Task: estimate the DFT-r2SCAN result for neutral interstitial Ru in BaRu2Ge2 in Fddd (30-atom host supercell).
Answer: maximum change in position of a host atom 0.474 Å

Q: What does DFT-r2SCAN give for a neutral Li interstitial in RbLiBr2 in Immm (40-atom cell)?
A: The maximum change in position of a host atom is 0.240 Å.

Task: estimate the DFT-r2SCAN result for neutral interstitial Mg in MgZn2S3 in P63mc (36-atom host supercell).
Answer: maximum change in position of a host atom 1.556 Å

Task: estimate the DFT-r2SCAN result for a neutral Li interstitial in tetragonal YOCl in P4/nmm (24-atom cell).
Answer: maximum change in position of a host atom 0.190 Å

Task: estimate the DFT-r2SCAN result for a neutral O vacancy (next to 1 Cu) in YCuO3 in Pnma (40-atom host supercell).
Answer: maximum change in position of a host atom 0.233 Å

Task: estimate the DFT-r2SCAN result for neutral Cu in an interstitial position in Sc2Te3 in P-1 (30-atom host supercell).
Answer: maximum change in position of a host atom 0.145 Å

Task: estimate the DFT-r2SCAN result for neutral O in an interstitial position in HfPt8 in I4/mmm (27-atom host supercell).
Answer: maximum change in position of a host atom 0.256 Å

Q: What does DFT-HSE06 give for neutral interstitial F in AcGaF6 in R-3m (24-atom host supercell)?
A: The maximum change in position of a host atom is 0.583 Å.

Q: What does DFT-r2SCAN give for a neutral H interstitial in Ca2AuO2Br in R-3m (24-atom cell)?
A: The maximum change in position of a host atom is 0.056 Å.

Task: estimate the DFT-HSE06 result for neutral O in an interstitial position in Pb2Cd2SSe3 in P1 (32-atom host supercell).
Answer: maximum change in position of a host atom 0.587 Å

Task: estimate the DFT-r2SCAN result for neutral interstitial O in CdO in P63mc (32-atom host supercell).
Answer: maximum change in position of a host atom 0.909 Å

Q: What does DFT-r2SCAN give for a neutral vanadium vacancy (site 1 of 7) in V13Pd3 in Amm2 (32-atom host supercell)?
A: The maximum change in position of a host atom is 0.103 Å.

Q: What does DFT-r2SCAN give for neutral interstitial Ca in Ca4Cu in Pm-3m (40-atom host supercell)?
A: The maximum change in position of a host atom is 2.870 Å.

Task: estimate the DFT-HSE06 result for neutral Ar in an interstitial position in TlBC4N4 in C2/c (40-atom host supercell).
Answer: maximum change in position of a host atom 0.635 Å

Task: estimate the DFT-r2SCAN result for neutral O in an interstitial position in ScRuGa5 in P4/mmm (28-atom host supercell).
Answer: maximum change in position of a host atom 0.287 Å

Q: What does DFT-r2SCAN give for neutral H in an interstitial position in NbMoCr2C2 in P4mm (24-atom host supercell)?
A: The maximum change in position of a host atom is 0.110 Å.